F6K2Os (space group P-3m1) was studied in r²SCAN+rVV10, where its highest vibration at Γ, without the longitudinal shift equals 622 cm⁻¹, its frequency of the strongest infrared line equals 549 cm⁻¹, its share of the strongest infrared line in the strength of all equals 52 %, its strength of the strongest infrared line equals 869 km/mol per formula unit and its strength per volume of all the infrared lines equals 13.03 km/mol per Å³.

Within DFT (r2SCAN), Al4Be2Ni (space group Cmcm) is found to have a highest vibration at Γ, without the longitudinal shift of 531 cm⁻¹, a lowest optical vibration of 77 cm⁻¹ and a root-mean-square frequency of the vibrations of 320 cm⁻¹.